Crystal, Symmetry, System, Method, Density of electronic states g(E) within roughly 0.2 eV on either side of the Fermi level [states/eV per atom]
Ni2PtIrSi4, #6, -1.2% biaxial strain parallel to (100), RPBE, 0.266